With r2SCAN, we obtain for Rh5IrAs3 (I-4m2) a rigidity modulus of 82 GPa and a Young modulus of 218 GPa.
With r2SCAN, we obtain for the (211) surface of ScW3B4 (Amm2) a specific surface energy of 2.70 J/m².